DFT results

Formula & Space group & Functional & Result \\
\hline
laffittite (AgHgAsS$_{3}$) & - & DFT (r2SCAN) & gap slope with pressure -32.7 meV/GPa; theoretical gap slope with log volume 1.14 eV; theoretical least direct gap slope with log volume 1.72 eV; hydrostatic bulk modulus 34.9 GPa \\
Sr4Pd3Au & Pmm2 & DFT (r2SCAN) & width of hyperbolic range 0.00 eV; mean interband ε2 from 800 to 2500 nm 18 \\